DFT results

Within PBE, Au2 P2 Pb1 [Cmcm] ((010) plane strained biaxially by -1.5%) is found to have a maximum first-shell bond length around phosphorus of 2.376 Å and an out-of-plane strain ε⊥ for the (010) orientation of 0.777 %.